* RbAu (space group Pm$\bar{3}$m, #221), Cd$_{Au}$ defect, 1/16 substitution: DFT-r2SCAN (remark: doubtful) ΔE$_{sub}$ 0.61 eV
* delafossite AgInO2 (space group R-3m), Pb substituting for Ag, 1 in 7: PET-MAD-S 1.6 (machine-learned potential) ΔE$_{sub}$ -0.37 eV
* In$_{3}$GaS$_{4}$ (space group P3m1, #156), Al$_{In}$ defect (site 3 of 3), 1/12 substitution: revPBE+D3(BJ) (remark: doubtful: it includes the strain energy of another functional's geometry) ΔE$_{sub}$ -0.72 eV
* Sb$_{2}$TeSe (space group P3m1, #156), Cl$_{Se}$ defect (site 1 of 3), 1/12 substitution: DFT (LDA) (remark: doubtful: it includes the strain energy of another functional's geometry) ΔE$_{sub}$ -0.03 eV
* Hf$_{2}$Ti$_{2}$NbN$_{5}$ (space group R3m, #160), Ta$_{Nb}$ defect, 1/4 substitution: PET-OMat-S (machine-learned potential) ΔE$_{sub}$ -0.11 eV
* SnSiO4 (space group C2221), N substituting for O (site 1 of 2), 1 in 16: DFT-PBE ΔE$_{sub}$ 4.86 eV
* CdZrN$_{2}$ (space group R$\bar{3}$m, #166), S$_{N}$ defect, 1/14 substitution: MACE-MPA-0+D3(BJ) (machine-learned potential) ΔE$_{sub}$ -0.51 eV
* wurtzite ZnTe (space group P63mc), Cl substituting for Te, 1 in 18: DFT-PBEsol (remark: doubtful) ΔE$_{sub}$ 0.69 eV
* Mg$_{3}$Zn$_{5}$O$_{8}$ (space group Cm, #8), Ga$_{Zn}$ defect (site 2 of 4), 1/10 substitution: DFT (LDA) (remark: doubtful: it includes the strain energy of another functional's geometry) ΔE$_{sub}$ 0.18 eV
* MgZnO$_{2}$ (space group P3m1, #156), Al$_{Zn}$ defect (site 2 of 2), 1/8 substitution: PET-OMat-S (machine-learned potential) ΔE$_{sub}$ -2.45 eV
* In$_{4}$P$_{2}$AsSb (space group P$\bar{4}$2m, #111), Te$_{Sb}$ defect, 1/4 substitution: DFT-PBEsol ΔE$_{sub}$ 0.03 eV
* CdZn$_{2}$O$_{3}$ (space group P3m1, #156), La$_{Cd}$ defect, 1/4 substitution: MACE-MPA-0 (machine-learned potential) ΔE$_{sub}$ -4.28 eV